## N₂ScY in P3m1, trigonal
GGA-PBE results
elastic stiffness c13: 92.53 GPa
elastic stiffness c33: 170.8 GPa
elastic stiffness c44: 101.7 GPa

## NbSSe in R3m, rhombohedral, at the lattice parameters of MoSSe
PBE+D3(BJ) results
elastic stiffness c13: 15.54 GPa
elastic stiffness c33: 79.95 GPa
elastic stiffness c44: 11.98 GPa
VRH Poisson's ratio: 0.290

## ReSTe in R3m, rhombohedral
PBE+D3(BJ) results
elastic stiffness c13: 33.81 GPa
elastic stiffness c33: 65.39 GPa
elastic stiffness c44: 8.02 GPa
VRH Poisson's ratio: 0.311

## hcp copper in P6₃/mmc, hexagonal
GGA-PBEsol results
elastic stiffness c13: 101.8 GPa
elastic stiffness c33: 293.7 GPa
elastic stiffness c44: 48.58 GPa

## MoSeTe in P6₃mc, hexagonal
rev-vdW-DF2 results
elastic stiffness c13: 12.94 GPa
elastic stiffness c33: 52.29 GPa
elastic stiffness c44: 19.31 GPa
VRH Poisson's ratio: 0.205

## magnesium phosphide (Mg₃P₂) in P-3m1, trigonal
r²SCAN results
elastic stiffness c13: 30.75 GPa
elastic stiffness c33: 111.1 GPa
elastic stiffness c44: 32.51 GPa
VRH Poisson's ratio: 0.300
polycrystalline P-wave velocity: 6.787 km s⁻¹
transverse wave speed cT in a polycrystalline solid: 3.629 km s⁻¹

## PbZrO2Se in P4/mmm
LDA results
elastic stiffness c13: 28.84 GPa
elastic stiffness c33: 172.5 GPa
elastic stiffness c44: 22.16 GPa
VRH Poisson's ratio: 0.295
polycrystalline P-wave velocity: 5.107 km s⁻¹
transverse wave speed cT in a polycrystalline solid: 2.756 km s⁻¹

## AlGa₂InO₆ in R3, rhombohedral
GGA-PBEsol results
elastic stiffness c13: 114.9 GPa
elastic stiffness c33: 307.9 GPa
elastic stiffness c44: 80.20 GPa
VRH Poisson's ratio: 0.300
polycrystalline P-wave velocity: 7.242 km s⁻¹
transverse wave speed cT in a polycrystalline solid: 3.872 km s⁻¹

## N₂TiZr in P4/mmm, tetragonal
r²SCAN results
elastic stiffness c13: 117.7 GPa
elastic stiffness c33: 585.6 GPa
elastic stiffness c44: 143.2 GPa
VRH Poisson's ratio: 0.238
polycrystalline P-wave velocity: 8.883 km s⁻¹
transverse wave speed cT in a polycrystalline solid: 5.207 km s⁻¹

## HfTaC2 in P4/mmm
GGA-PBEsol results
elastic stiffness c13: 113.8 GPa
elastic stiffness c33: 686.4 GPa
elastic stiffness c44: 197.3 GPa
VRH Poisson's ratio: 0.199
polycrystalline P-wave velocity: 6.578 km s⁻¹
transverse wave speed cT in a polycrystalline solid: 4.034 km s⁻¹

## AlGa₂N₄Sc in P-42m, tetragonal
GGA-PBEsol results
elastic stiffness c13: 145.0 GPa
elastic stiffness c33: 228.9 GPa
elastic stiffness c44: 105.1 GPa

## Y2PtZn in P4/mmm
GGA-PBEsol results
elastic stiffness c13: 61.85 GPa
elastic stiffness c33: 117.4 GPa
elastic stiffness c44: 41.63 GPa
VRH Poisson's ratio: 0.304
polycrystalline P-wave velocity: 4.028 km s⁻¹
transverse wave speed cT in a polycrystalline solid: 2.139 km s⁻¹

## La₂O₆PbSn in R-3, rhombohedral
GGA-PBEsol results
elastic stiffness c13: 43.34 GPa
elastic stiffness c33: 116.2 GPa
elastic stiffness c44: 33.99 GPa
VRH Poisson's ratio: 0.308
polycrystalline P-wave velocity: 4.504 km s⁻¹
transverse wave speed cT in a polycrystalline solid: 2.373 km s⁻¹

## C₂SiSn in P6₃mc, hexagonal
GGA-PBE results
elastic stiffness c13: 55.14 GPa
elastic stiffness c33: 396.4 GPa
elastic stiffness c44: 91.75 GPa

## C₂NbTa in P4/mmm, tetragonal, at the lattice parameters of ZrTaC₂
GGA-PBEsol results
elastic stiffness c13: 101.3 GPa
elastic stiffness c33: 557.3 GPa
elastic stiffness c44: 162.4 GPa
VRH Poisson's ratio: 0.196
polycrystalline P-wave velocity: 6.898 km s⁻¹
transverse wave speed cT in a polycrystalline solid: 4.242 km s⁻¹

## MgSe₂Zn in P6₃mc, hexagonal
GGA-PBE results
elastic stiffness c13: 31.13 GPa
elastic stiffness c33: 92.43 GPa
elastic stiffness c44: 16.72 GPa

## AsIn₃PSb in P3m1, trigonal
GGA-PBE results
remark: doubtful
elastic stiffness c13: 24.72 GPa
elastic stiffness c33: 91.35 GPa
elastic stiffness c44: 21.30 GPa

## BiGaIn₂O₆ in R3, rhombohedral
GGA-PBE results
elastic stiffness c13: 101.0 GPa
elastic stiffness c33: 186.1 GPa
elastic stiffness c44: 49.73 GPa
VRH Poisson's ratio: 0.341
polycrystalline P-wave velocity: 5.343 km s⁻¹
transverse wave speed cT in a polycrystalline solid: 2.624 km s⁻¹

## HgS₂Se₂Zn₃ in P3m1, trigonal
GGA-PBEsol results
elastic stiffness c13: 43.09 GPa
elastic stiffness c33: 124.2 GPa
elastic stiffness c44: 21.56 GPa
VRH Poisson's ratio: 0.331
polycrystalline P-wave velocity: 4.168 km s⁻¹
transverse wave speed cT in a polycrystalline solid: 2.097 km s⁻¹

## rhombohedral rubidium germanium iodide in R3m, rhombohedral
GGA-PBEsol results
elastic stiffness c13: 10.65 GPa
elastic stiffness c33: 20.25 GPa
elastic stiffness c44: 10.50 GPa
VRH Poisson's ratio: 0.254
polycrystalline P-wave velocity: 2.520 km s⁻¹
transverse wave speed cT in a polycrystalline solid: 1.448 km s⁻¹

## GaInN₃Sc in P3m1, trigonal
GGA-PBEsol results
elastic stiffness c13: 101.1 GPa
elastic stiffness c33: 397.4 GPa
elastic stiffness c44: 94.34 GPa
VRH Poisson's ratio: 0.280
polycrystalline P-wave velocity: 7.109 km s⁻¹
transverse wave speed cT in a polycrystalline solid: 3.928 km s⁻¹

## cadmium germanium nitride (CdGeN₂) in P3m1, trigonal
RPBE results
elastic stiffness c13: 59.18 GPa
elastic stiffness c33: 248.7 GPa
elastic stiffness c44: 31.88 GPa

## ReSSe in R3m
PBE+D3(BJ) results
elastic stiffness c13: 38.75 GPa
elastic stiffness c33: 65.12 GPa
elastic stiffness c44: 18.90 GPa
VRH Poisson's ratio: 0.255

## InAgO in P4/mmm
LDA results
elastic stiffness c13: 86.78 GPa
elastic stiffness c33: 189.3 GPa
elastic stiffness c44: 4.16 GPa
VRH Poisson's ratio: 0.462
polycrystalline P-wave velocity: 3.663 km s⁻¹
transverse wave speed cT in a polycrystalline solid: 0.973 km s⁻¹

## Mg3CdZn2S6 in P3m1
GGA-PBE results
elastic stiffness c13: 37.64 GPa
elastic stiffness c33: 105.8 GPa
elastic stiffness c44: 18.15 GPa
VRH Poisson's ratio: 0.335
polycrystalline P-wave velocity: 5.316 km s⁻¹
transverse wave speed cT in a polycrystalline solid: 2.650 km s⁻¹

## GaInS₂ in R3m, rhombohedral
PBE+D3(BJ) results
elastic stiffness c13: 11.67 GPa
elastic stiffness c33: 37.19 GPa
elastic stiffness c44: 12.42 GPa

## MoN₂Zr in P-6m2, hexagonal
GGA-PBEsol results
elastic stiffness c13: 130.9 GPa
elastic stiffness c33: 540.0 GPa
elastic stiffness c44: 81.33 GPa
VRH Poisson's ratio: 0.373
polycrystalline P-wave velocity: 6.961 km s⁻¹
transverse wave speed cT in a polycrystalline solid: 3.131 km s⁻¹

## Al5Sb4As in I-4
GGA-PBEsol results
elastic stiffness c13: 42.77 GPa
elastic stiffness c33: 85.23 GPa
elastic stiffness c44: 39.31 GPa
VRH Poisson's ratio: 0.272
hardness (Vickers, empirical estimate): 4.632 GPa
polycrystalline P-wave velocity: 4.845 km s⁻¹

## Al₂AsP in R-3m, rhombohedral
GGA-PBE results
elastic stiffness c13: 62.25 GPa
elastic stiffness c33: 147.1 GPa
elastic stiffness c44: 53.76 GPa
Drude plasma energy ħω_p averaged over directions: 5.423 eV
basal-plane Drude plasma energy ħω_p: 5.556 eV
intraband plasma energy for polarisation parallel to the c axis: 5.148 eV

## C₂HfNb in P4/mmm, tetragonal
GGA-PBE results
elastic stiffness c13: 107.1 GPa
elastic stiffness c33: 616.8 GPa
elastic stiffness c44: 177.9 GPa
Drude plasma energy ħω_p averaged over directions: 6.031 eV
basal-plane Drude plasma energy ħω_p: 5.808 eV
intraband plasma energy for polarisation parallel to the c axis: 6.455 eV

## B₃NP₂ in P3m1, trigonal
GGA-PBEsol results
elastic stiffness c13: 65.97 GPa
elastic stiffness c33: 529.3 GPa
elastic stiffness c44: 156.9 GPa
VRH Poisson's ratio: 0.191
hardness (Vickers, empirical estimate): 23.25 GPa
polycrystalline P-wave velocity: 11.42 km s⁻¹

## GaIn₃SSe₃ in P3m1, trigonal
PBE+D3(BJ) results
elastic stiffness c13: 12.85 GPa
elastic stiffness c33: 34.63 GPa
elastic stiffness c44: 9.97 GPa
VRH Poisson's ratio: 0.264